an O vacancy near the interface of amorphous SiO2 on monolayer MoS2, 4.1 Å into the amorphous SiO2 from interface 1, at a site bonded to 2 Si | HSE06+D3(BJ) (remark: one site in one model; one charge is only metastable; this method missed its lab check) | transition level above valence band of monolayer MoS2 (+1/0): -1.84 eV | transition level below conduction band of monolayer MoS2 (+1/0): 3.96 eV | transition level above valence band of amorphous SiO2 (+1/0): 0.88 eV | transition level below conduction band of amorphous SiO2 (+1/0): 6.59 eV
interstitial O atom close to the interface of amorphous HfO₂ with single-layer MoS₂, 0.1 Å into the monolayer MoS2 from interface 1, bonded to 1 S at charge 0, bonded to 1 H + 1 Hf at charge -2 | r2SCAN+rVV10 (remark: one site in one model; the defect moves or rebonds away from this site; the same calculation in HSE06 missed its lab check) | transition level above valence band of monolayer MoS2 (0/-2): 1.21 eV
Mo_Al near the a-Al₂O₃/monolayer MoS₂ interface, at a depth of 5.0 Å in amorphous Al₂O₃ from interface 1, 4-fold coordinated by O | TASK (remark: one site in one model; includes a wider rearrangement of the stack; not converged with the cell's size; the same calculation in HSE06 missed its lab check) | transition level above valence band of monolayer MoS2 (+2/+1): 1.11 eV